DFT results

According to PBE0, a nitrogen-for-oxygen substitution (NO) (site 1 of 4) in monoclinic LuYTa2O8 [C2] (6.25% N doping) has a calculated energy gap between occupied and unoccupied states of 3.070 eV, a total spin moment ms of the cell of 1 μB and a highest spin moment of any atom of 0.602 μB.
According to MS2, Al substituting for Si (next to 4 Si) in GeSi2 [P3m1] (1 in 16) (remark: doubtful) has a total spin moment ms of the cell of 0.217 μB and a highest spin moment of any atom of 0.012 μB.
According to MACE-MPA-0 (machine-learned potential), Ge substituting for Ga in LiPdGaCl6 [P-31c] (1 in 4) has a substitution energy E_sub of 1.0 eV.
At the SevenNet-l3i5 (machine-learned potential) level, TaMoN2 [P-3m1] shows a C44 of 56.60 GPa.
At the PBE level, the (100) facet of tetragonal ZrGa3 [I4/mmm] (3.9 Å thick film) (remark: doubtful) shows a density of states within about 0.2 eV of the Fermi energy of 0.647 states/eV per atom.
At the HSE06@PBE level, nitratine (NaNO3) shows a calculated largest eigenvalue gap in the neighborhood of the Fermi level of 5.216 eV and a calculated energy gap between occupied and unoccupied states of 5.216 eV.
At the PBEsol level, the neutral tungsten vacancy (VW) in rhombohedral Li2SnWO6 [R3] (40-atom supercell, elemental reference states) (remark: doubtful) shows an E_form of 18.4 eV.
According to LDA, the (100) facet of ThCr2Si2-type BaPd2As2 (8.9 Å thick film) has a work function φ of 3.7 eV.
According to MACE-MPA-0 (machine-learned potential), Ru substituting for Co in CsCl-type CoSi [Pm-3m] (1 in 16) has a substitution energy E_sub of 0.1 eV.
According to PBEsol, an aluminum-for-silicon substitution (AlSi) in willemite-II Si3N4 (site fraction 1/12) has a calculated largest eigenvalue gap in the neighborhood of the Fermi level of 3.846 eV and a calculated energy gap between occupied and unoccupied states of 0.000 eV. In experiments on undoped Si3N4 (amorphous), the band gap is 5.0 eV (298 K).
According to PET-OMat-S (machine-learned potential), the (100) facet of orthorhombic CsCuCl2Br [Cmcm] (14.5 Å thick film) has a surface energy γ of 0.1 J m-2.
According to PBE, the (111) facet of fcc Rh (6.6 Å thick film) has a surface energy γ of 2.0 J m-2.